Simulation summary

According to DFT-r2SCAN, Ta2Co3P in No. 194 has an absorption cross section per unit volume of a small sphere in water from 400 to 700 nm of 12 μm²/μm³ and an absorption cross section per unit volume of a small sphere in water from 700 to 1350 nm of 3.8 μm²/μm³.
At the DFT-r2SCAN level, La2MgAu4Ga3 in No. 115 shows an absorption cross section per unit volume of a small sphere in water from 400 to 700 nm of 23 μm²/μm³ and an absorption cross section per unit volume of a small sphere in water from 700 to 1350 nm of 6.1 μm²/μm³.
At the r2SCAN+rVV10 level, Y6SnTe3S2 in C2/m shows an absorption cross section per unit volume of a small sphere in water from 400 to 700 nm of 19 μm²/μm³ and an absorption cross section per unit volume of a small sphere in water from 700 to 1350 nm of 12 μm²/μm³.
At the DFT-r2SCAN level, Ti4MoIr5 in P4/mmm shows an absorption cross section per unit volume of a small sphere in water from 400 to 700 nm of 7.6 μm²/μm³ and an absorption cross section per unit volume of a small sphere in water from 700 to 1350 nm of 5.2 μm²/μm³.
At the DFT-r2SCAN level, Ta14NbW in Cmmm shows an absorption cross section per unit volume of a small sphere in water from 400 to 700 nm of 18 μm²/μm³ and an absorption cross section per unit volume of a small sphere in water from 700 to 1350 nm of 4.1 μm²/μm³.
At the r2SCAN+rVV10 level, La3HfBi5 in No. 193 shows an absorption cross section per unit volume of a small sphere in water from 400 to 700 nm of 12 μm²/μm³ and an absorption cross section per unit volume of a small sphere in water from 700 to 1350 nm of 4.7 μm²/μm³.
At the DFT-r2SCAN level, WRuIr2 in No. 63 shows an absorption cross section per unit volume of a small sphere in water from 400 to 700 nm of 5.7 μm²/μm³ and an absorption cross section per unit volume of a small sphere in water from 700 to 1350 nm of 2.7 μm²/μm³.
According to DFT-r2SCAN, La3Rh2IrSn3 in No. 189 has an absorption cross section per unit volume of a small sphere in water from 400 to 700 nm of 12 μm²/μm³ and an absorption cross section per unit volume of a small sphere in water from 700 to 1350 nm of 5.6 μm²/μm³.
At the DFT-r2SCAN level, ZrMoAl in No. 74 shows an absorption cross section per unit volume of a small sphere in water from 400 to 700 nm of 14 μm²/μm³ and an absorption cross section per unit volume of a small sphere in water from 700 to 1350 nm of 3.9 μm²/μm³.
According to DFT-r2SCAN, Mg3Pt in P63cm has an absorption cross section per unit volume of a small sphere in water from 400 to 700 nm of 24 μm²/μm³ and an absorption cross section per unit volume of a small sphere in water from 700 to 1350 nm of 4.5 μm²/μm³.
At the DFT-r2SCAN level, Ca3IrGa3Ge2 in No. 189 shows an absorption cross section per unit volume of a small sphere in water from 400 to 700 nm of 15 μm²/μm³ and an absorption cross section per unit volume of a small sphere in water from 700 to 1350 nm of 5.0 μm²/μm³.
At the DFT-r2SCAN level, Ag5In2Sn in I4/mmm shows an absorption cross section per unit volume of a small sphere in water from 400 to 700 nm of 12 μm²/μm³ and an absorption cross section per unit volume of a small sphere in water from 700 to 1350 nm of 2.5 μm²/μm³.
At the DFT-r2SCAN level, TaCu4Zn5 in P4/mmm shows an absorption cross section per unit volume of a small sphere in water from 400 to 700 nm of 22 μm²/μm³ and an absorption cross section per unit volume of a small sphere in water from 700 to 1350 nm of 2.5 μm²/μm³.
At the DFT-r2SCAN level, Mg5Pt6In in No. 71 shows an absorption cross section per unit volume of a small sphere in water from 400 to 700 nm of 19 μm²/μm³ and an absorption cross section per unit volume of a small sphere in water from 700 to 1350 nm of 5.0 μm²/μm³.
At the DFT-r2SCAN level, Pd5GaAs in No. 123 shows an absorption cross section per unit volume of a small sphere in water from 400 to 700 nm of 16 μm²/μm³ and an absorption cross section per unit volume of a small sphere in water from 700 to 1350 nm of 2.9 μm²/μm³.
According to DFT-r2SCAN, V2Rh3Pt3 in P-6m2 has an absorption cross section per unit volume of a small sphere in water from 400 to 700 nm of 6.3 μm²/μm³ and an absorption cross section per unit volume of a small sphere in water from 700 to 1350 nm of 2.4 μm²/μm³.